First-principles data

Sc<sub>3</sub>Co<sub>2</sub>Pd in #123; BEEF-vdW; calculated band gap 0.0 eV
ZrNb<sub>2</sub>Al in #123, In<sub>Al</sub> defect, 1 out of 8; DFT-r2SCAN; electronic density of states near the Fermi level (within about 0.4 eV) 0.893 states/eV per atom
HfP<sub>2</sub>O<sub>6</sub>F<sub>2</sub> in #164, free-standing 2D crystal, layer number N = 1; HSE06+D3; calculated direct band gap 6.813 eV
Cu₂ZnGeS₂Se₂ (110) in Pmn2₁, thickness t = 10.0 Å; rSCAN; E<sub>vac</sub> − E<sub>VBM</sub> 5.1 eV
KLiHgF<sub>6</sub> in #149, (11-20)-oriented surface, 5.4 Å thick film; DFT-HSE06; calculated direct band gap 1.504 eV
Ni<sub>2</sub>PtF<sub>8</sub> in #12, (0 0 1)-oriented surface, 12.5 Å thick film; DFT-HSE06 (remark: not the ground state); magnetization M 0.4 μB per atom
Sn<sub>5</sub>O<sub>6</sub> in #14, N<sub>O</sub> defect (site 2 of 3), 1 out of 24; rVV10; energy of substitution 4.6 eV
In<sub>5</sub>Ga<sub>3</sub>P<sub>4</sub>As<sub>4</sub> in #8; DFT-HSE06; theoretical density 5.012 g/cm^3; mean nearest-neighbour distance 2.473 angstrom; a-axis lattice constant 13.59 angstrom; b lattice parameter 8.217 angstrom; c 9.870 angstrom; β angle of the conventional unit cell 133.5 degrees
Co2NiAg in I4/mmm; DFT-PBEsol; electronic density of states near the Fermi level (within about 0.4 eV) 1.284 states/eV per atom; electron spin polarization in an energy window around E<sub>F</sub> -74.22 %; maximum site-projected spin moment 1.745 Bohr magnetons
FeCo<sub>4</sub>Pt in #191, (10-10)-oriented surface, 6.9 Å thick film; MACE-MPA-0 (machine-learned potential); γ<sub>surf</sub> 2.2 J/m^2
Sc<sub>8</sub>Sn<sub>2</sub>SeS<sub>5</sub> in #71; DFT-HSE06; E<sub>f</sub> -1.6 eV/atom
RuCo2Cu in P4/mmm, neutral Ru vacancy, 32-atom cell, from the pure elements; DFT (LDA) (remark: doubtful: it includes the strain energy of another functional's geometry); ΔE<sub>f</sub> 1.9 eV
USi2 in I41/amd, (100) surface, 3.8 Å film; DFT-HSE06; electronic density of states near the Fermi level (within about 0.2 eV) 0.728 states/eV per atom
LaPdZnGa<sub>2</sub> in #119, (1 0 0)-oriented surface, 6.5 Å thick film; DFT-PBEsol; WF 3.7 eV
Ba<sub>5</sub>Sr<sub>4</sub> in #139; vdW-DF-cx; electronic density of states near the Fermi level (within about 0.2 eV) 0.789 states/eV per atom
Zr<sub>2</sub>PdAl in #123, (1 1 0)-oriented surface, 4.2 Å thick film; DFT-r2SCAN; γ<sub>surf</sub> 1.6 J/m^2
A-site-ordered perovskite LaFe<sub>4</sub>Cu<sub>3</sub>O<sub>12</sub>, neutral v<sub>Cu</sub> defect, 40-atom supercell; DFT-r2SCAN (remark: doubtful); electronic density of states near the Fermi level (within about 0.4 eV) 0.224 states/eV per atom; electron spin polarization in an energy window around E<sub>F</sub> 18.80 %; net spin magnetic moment per cell 26.85 Bohr magnetons; maximum site-projected spin moment 3.248 Bohr magnetons
Mg<sub>2</sub>Al<sub>2</sub>S<sub>2</sub>Se<sub>3</sub> in #164, free-standing 2D crystal, 2-layer stack; HSE06+D3; energy of cleavage 0.2 J/m^2
Ti<sub>5</sub>In<sub>2</sub>Bi in #139, (1 0 0)-oriented surface, 6.3 Å thick film; DFT (LDA); WF 4.3 eV
RuPtP in #216, (1 1 0)-oriented surface, 15.7 Å thick film; DFT-r2SCAN (remark: doubtful); electronic density of states near the Fermi level (within about 0.2 eV) 0.469 states/eV per atom
Pt<sub>4</sub>NiAg in #123, (1 1 0)-oriented surface, 5.8 Å thick film; HSE03; calculated band gap 0.0 eV
FeAlGe in #107; DFT-r2SCAN; a-axis lattice constant 3.154 angstrom; c 7.829 angstrom
zinc hexafluorotitanate in #163, Al<sub>Ti</sub> defect, 1 out of 6; r2SCAN+D3(BJ)-ATM; net spin magnetic moment per cell 1 Bohr magnetons; maximum site-projected spin moment 0.080 Bohr magnetons
Pd<sub>2</sub>Te<sub>2</sub>SeS, Cl<sub>Se</sub> defect in a sheet, 1 out of 4; DFT-r2SCAN (remark: doubtful); WF 6.2 eV
Sn<sub>2</sub>Pt<sub>2</sub>S<sub>7</sub>Te in #8, neutral v<sub>S</sub> defect (site 5 of 5), 24-atom supercell; DFT-HSE06; mean outward NN displacement Δr around the defect 0.057 angstrom; maximum atomic displacement in the host lattice 0.191 angstrom
GaAl3P3As in P3m1; PET-MAD-S 1.6 (machine-learned potential); V/N 21 Å³ per atom
Nb<sub>3</sub>Au in #223, La<sub>Nb</sub> defect, 4.17% La substitution; MGGAC; electronic density of states near the Fermi level (within about 0.4 eV) 1.030 states/eV per atom
zincite (zinc(II) oxide), Mo<sub>Zn</sub> defect, 1 out of 18; DFT-r2SCAN (remark: doubtful: the result may have an error that comes from the set-up or the analysis); maximum site-projected spin moment 1.212 Bohr magnetons
fluorite protactinium dioxide, Nb<sub>Pa</sub> defect, 1 out of 8; DFT-PBEsol; electronic density of states near the Fermi level (within about 0.4 eV) 1.077 states/eV per atom
V<sub>4</sub>WRu in #123, (1 0 1)-oriented surface, 11.3 Å thick film; DFT-r2SCAN; electronic density of states near the Fermi level (within about 0.2 eV) 0.797 states/eV per atom
BaFe<sub>2</sub>H<sub>6</sub> in #191, (10-11)-oriented surface, 12.3 Å thick film; DFT-PBEsol; magnetization M 0.5 μB per atom
In<sub>2</sub>Al<sub>4</sub>N<sub>3</sub>P<sub>3</sub> in #1, Zn<sub>In</sub> defect (site 1 of 2), 1 out of 4; DFT-r2SCAN; energy of substitution -1.3 eV